DFT results

We ran rev-vdW-DF2//r2SCAN+rVV10 on the reaction Cl* + Hf(MeCp)2Me(OMe) → Me* + Hf(MeCp)2Cl(OMe) (Hf(MeCp)2Me(OMe) = methoxo(methyl)bis(methylcyclopentadienyl)hafnium) on α-cristobalite SiO2(101) with 4.9 Cl per nm² (1.63 nm² cell) (remark: not checked against measurements) and found that its ΔE_rxn (separated reactants → adsorbed products) is -1.75 eV, its reaction energy from the separated reactants to the separated products is -1.27 eV and its energy required to desorb the gaseous product is 0.48 eV.

When (cyclopentadienyl)trimethoxohafnium adsorbed on a full inhibitor layer of aniline (bound by aniline → C6H6N* + ½ H2; 2.7 per nm²), less one molecule per cell, on clean W(110) (1.48 nm² supercell) is calculated with optB88-vdW//r2SCAN+rVV10 (remark: not checked against measurements), the E_ads of the molecule (negative = bound) is -0.92 eV.

We ran rev-vdW-DF2//r2SCAN+rVV10 on the reaction MoO2Cl2 → MoO2Cl* + Cl* at a full inhibitor layer of isopropanol (bound by iPrOH → C3H7O* + ½ H2; 5.0 per nm²) on pristine TiN(100) (1.78 nm² supercell) (remark: not checked against measurements) and found that its ΔE_rxn (separated reactants → adsorbed products) is -0.25 eV.

When the reaction O-H* + Si3H8 → O-SiH2(SiH3)* + SiH4 on amorphous HfO₂ with 6.7 OH/nm² (surface cell area 1.19 nm², p = 10 Pa) is calculated with transition-state theory on rev-vdW-DF2//r2SCAN+rVV10 (remark: this method missed its lab check on sticking probabilities; one patch of a glass that a learned potential made; with estimated vibrations), the log10 of the net rate per site in s⁻¹ at 150 °C, ignoring competing reactions is -8.3, the log10 of the net rate per site in s⁻¹ at 250 °C, ignoring competing reactions is -7.2, the log10 of the net rate per site in s⁻¹ at 350 °C, ignoring competing reactions is -6.4 and the log10 of the net rate per site in s⁻¹ at 450 °C, ignoring competing reactions is -5.8.

When the reaction [C8H17S]* + Ru(tmm)(CO)3 → [C8H17S]Ru(tmm)(CO)2* + CO (Ru(tmm)(CO)3 = tricarbonyl(trimethylenemethane)ruthenium) at a full inhibitor layer of 1-octanethiol (bound by OctSH → C8H17S* + ½ H2; 5.7 per nm²), less one molecule per cell, on clean Ru(0001) (1.57 nm² supercell) is calculated with rev-vdW-DF2//r2SCAN+rVV10 (remark: not checked against measurements; the reference layer relaxed to a lower form), the reaction energy from the separated reactants to the separated products is 0.69 eV.

We ran optB88-vdW//r2SCAN+rVV10 on (cyclopentadienyl)trimethoxohafnium adsorbed on a full inhibitor layer of acetic acid (bound by AcOH → C2H3O2* + ½ H2; 6.7 per nm²) on clean Cu(111) (1.48 nm² supercell) (remark: not checked against measurements) and found that its E_ads of the molecule (negative = bound) is -0.62 eV.